Calculated properties

r²SCAN+U+rVV10 predicts that RbBiNiBr6 in P312, no. 149 has a volume of 35 Å³/atom.
r²SCAN gives Y11Ni4Al9 in Cmmm, no. 65 a volume of 22 Å³/atom.
r²SCAN gives Ca2NiCu in Amm2 a volume of 22 Å³/atom.
r²SCAN gives CoNi2Pt in Pmm2, no. 25 a volume of 12 Å³/atom.
r²SCAN gives MnPd12Au3 in P4/mmm a volume of 15 Å³/atom.
r²SCAN gives Cs2Zn3PuF12 in R-3m, no. 166 a volume of 17 Å³/atom.
r²SCAN+rVV10 predicts that Ba2Sn2As2P in C2/m, no. 12 has a volume of 29 Å³/atom.
r²SCAN+rVV10 gives Tl2SrThCl8 in Pmmm, no. 47 a volume of 30 Å³/atom.
r²SCAN gives MgZrNi4 in F-43m, no. 216 a volume of 13 Å³/atom.
r²SCAN gives GdURu2 in P4/mmm, no. 123 a volume of 20 Å³/atom.
r²SCAN gives Ba2MgCuZn2 in Ibam, no. 72 a volume of 29 Å³/atom.
r²SCAN gives Y4NBr2Cl3 in C2/m, no. 12 a volume of 24 Å³/atom.
r²SCAN gives Zr5Co2Ge in I4/mcm, no. 140 a volume of 19 Å³/atom.
r²SCAN predicts that La2PdCu2 in C2/m, no. 12 has a volume of 23 Å³/atom.
r²SCAN gives Y4RuIr3 in I4/mmm, no. 139 a volume of 20 Å³/atom.
r²SCAN gives Ti3InB in Pm-3m a volume of 16 Å³/atom.